Cl- and NH-capped β-Si₃N₄(0001) (6.0 and 6.0 sites/nm², respectively), Mo(CO)6 adsorbed, 1.50 nm² supercell, gas pressure 10 Pa by transition-state theory on rev-vdW-DF2//r2SCAN+rVV10 (remark: not checked against measurements) -> log10 of the equilibrium fractional coverage by the intact molecule, ignoring reactions (250 °C) -10.5
a-SiO₂ with an OH site density of 4.1 sites/nm², acetylacetone (enol) adsorbed, 1.45 nm² supercell, gas pressure 10 Pa by transition-state theory on rev-vdW-DF2//r2SCAN+rVV10 (remark: not checked against measurements; one patch of a glass that a learned potential made; the slab has a lower form) -> log10 of the equilibrium fractional coverage by the intact molecule, ignoring reactions (250 °C) -4.4
a-HfO₂ with an OH site density of 6.7 sites/nm², (cyclopentadienyl)tris(dimethylamido)hafnium adsorbed on a full inhibitor layer of hexanethiol (bound by HexSH + OH* → C6H13S* + H2O; 4.2 per nm²), 1.19 nm² supercell, gas pressure 10 Pa by transition-state theory on HSE06-D3(BJ)//r2SCAN+rVV10 (remark: not checked against measurements; one patch of a glass that a learned potential made; with estimated vibrations) -> log10 of the equilibrium fractional coverage by the intact molecule, ignoring reactions (250 °C) -9.3
bare ruthenium(0001), RuO4 adsorbed on a full inhibitor layer of 1,2,4-triazole (bound by triazole → C2H3N3*; 3.8 per nm²), 1.57 nm² supercell, gas pressure 10 Pa by transition-state theory on rev-vdW-DF2//r2SCAN+rVV10 (remark: not checked against measurements; with estimated vibrations) -> log10 of the equilibrium fractional coverage by the intact molecule, ignoring reactions (250 °C) 0.0
bare Cu(111), MoO2Cl2 adsorbed on a full inhibitor layer of butylphosphonic acid (bound by BuPO3H2 → PC4H10O3* + ½ H2; 5.4 per nm²), less one molecule per cell,, 1.48 nm² cell, gas at 10 Pa by transition-state theory on optB88-vdW//r2SCAN+rVV10 (remark: not checked against measurements; the reference layer relaxed to a lower form; with estimated vibrations) -> log10 of the equilibrium fractional coverage by the intact molecule, ignoring reactions (400 °C) -9.4
a-Al₂O₃ with an OH site density of 7.2 sites/nm², MoO2Cl2 adsorbed on a full inhibitor layer of 1,2-ethanedithiol (bound by ethanedithiol + OH* → C2H5S2* + H2O; 2.7 per nm²), less one molecule per cell,, 1.11 nm² supercell, gas pressure 10 Pa by transition-state theory on rev-vdW-DF2//r2SCAN+rVV10 (remark: not checked against measurements; one patch of a glass that a learned potential made; the slab has a lower form; with estimated vibrations) -> log10 of the equilibrium fractional coverage by the intact molecule, ignoring reactions (400 °C) -4.8
clean (100) surface of TiN, MoCl5 adsorbed on a full inhibitor layer of bis(dimethylamino)dimethylsilane (bound by SiMe2(NMe2)2 → SiC4H12N* + C2H6N*; 1.1 per nm²), less one molecule per cell,, 1.78 nm² supercell, gas pressure 10 Pa by transition-state theory on optB88-vdW//r2SCAN+rVV10 (remark: not checked against measurements; with estimated vibrations) -> log10 of the equilibrium fractional coverage by the intact molecule, ignoring reactions (400 °C) 0.0
bare W(110), HfI4 adsorbed on a full inhibitor layer of butanal (bound by butanal → C4H7O* + ½ H2; 4.0 per nm²), less one molecule per cell,, 1.48 nm² cell, gas at 10 Pa by transition-state theory on r2SCAN+rVV10 (remark: not checked against measurements; with estimated vibrations) -> log10 of the equilibrium fractional coverage by the intact molecule, ignoring reactions (250 °C) 0.0